Computed values

formula & functional & remark & W$_{sep}$ [J/m2] \\
\hline
the (32-51) twin boundary in hcp Zr & DFT-r2SCAN & not checked against measurements; r2SCAN puts another bulk phase lower; may depend on the cell's size & 2.94 \\